Computed values

r²SCAN molecular dynamics run on adsorbate-free monoclinic ZrO2(001) surface after reconstruction, recoil ejection of O from the surface, outermost O atom with 2 O-Zr bonds to the surface, 10.22 eV recoil along the outward surface normal, 1.07 nm² cell, 0 K, single trajectory finished: restoring force on O at 4.99 fs = 5.45 eV/Å, restoring force on O at 10.82 fs = 5.95 eV/Å, restoring force on O at 16.99 fs = 2.75 eV/Å, restoring force on O at 26.04 fs = 1.92 eV/Å, restoring force on O at 37.22 fs = 1.26 eV/Å, restoring force on O at 50.97 fs = 0.65 eV/Å